First-principles data

We ran PET-OMat-S (machine-learned potential) on cubic Sn$_{3}$Pb$_{5}$ (P$\bar{4}$3m) (remark: without LO-TO splitting) and found that its ω$_{max}$(Γ) is 132 cm-1.
We ran r2SCAN on orthorhombic SrGaAlTeSe$_{3}$ (Aem2) (using the SrInAlTeSe$_{3}$ cell parameters) (remark: without LO-TO splitting) and found that its ω$_{max}$(Γ) is 377 cm-1.
We ran PBEsol on monoclinic Sr$_{2}$Ca$_{2}$Mg$_{2}$P$_{2}$BiSb (Cm) (remark: without LO-TO splitting) and found that its ω$_{max}$(Γ) is 308 cm-1.
We ran r2SCAN on orthorhombic CsNO$_{3}$ (Pmmn) (-1% (100) biaxial strain) (remark: without LO-TO splitting) and found that its ω$_{max}$(Γ) is 1411 cm-1.
We ran SOGGA11 on Ti2NbMg (P4/mmm) (remark: without LO-TO splitting) and found that its ω$_{max}$(Γ) is 250 cm-1.
When trigonal BeCd$_{5}$Se$_{2}$Te$_{4}$ (P3m1) is calculated with PET-OMat-S (machine-learned potential) (remark: without LO-TO splitting), the ω$_{max}$(Γ) is 443 cm-1.
When orthorhombic Ni$_{2}$PdS$_{4}$ (Cmmm) (at a pressure of 3 GPa) is calculated with PET-MAD-S 1.6 (machine-learned potential) (remark: without LO-TO splitting), the ω$_{max}$(Γ) is 342 cm-1.
When tetragonal MgIn$_{2}$S$_{4}$ (P$\bar{4}$2m) (using the MgIn$_{2}$Se$_{4}$ cell parameters) is calculated with BLYP (remark: without LO-TO splitting), the ω$_{max}$(Γ) is 257 cm-1.
When monoclinic GaAl$_{2}$AsP$_{2}$ (Cm) is calculated with PBEsol (remark: without LO-TO splitting), the ω$_{max}$(Γ) is 439 cm-1.
We ran r2SCAN on orthorhombic TiTa$_{3}$Si$_{2}$ (Fmm2) (+1.5% (001) biaxial strain, out-of-plane dimension fixed) (remark: without LO-TO splitting) and found that its ω$_{max}$(Γ) is 411 cm-1.
When tetragonal LaAg$_{2}$Al$_{2}$ (I4/mmm) is calculated with SevenNet-l3i5 (machine-learned potential) (remark: without LO-TO splitting), the ω$_{max}$(Γ) is 304 cm-1.
When rhombohedral Tl$_{6}$Si$_{5}$ (R$\bar{3}$c) is calculated with PET-MAD-S 1.6 (machine-learned potential) (remark: without LO-TO splitting), the ω$_{max}$(Γ) is 413 cm-1.
When tetragonal PdNiGe (P4/nmm) is calculated with PBEsol (remark: without LO-TO splitting), the ω$_{max}$(Γ) is 297 cm-1.
We ran PBEsol on tetragonal LiLa$_{2}$CuO$_{2}$S$_{2}$ (P$\bar{4}$m2) (-1.6% (100) biaxial strain) (remark: without LO-TO splitting) and found that its ω$_{max}$(Γ) is 488 cm-1.
We ran PBEsol on MoPt (P4/mmm) (remark: without LO-TO splitting) and found that its ω$_{max}$(Γ) is 189 cm-1.
When tetragonal Li$_{2}$ZnBr$_{4}$ (P$\bar{4}$2m) is calculated with PBEsol+U+D3(BJ)-ATM (remark: without LO-TO splitting), the ω$_{max}$(Γ) is 363 cm-1.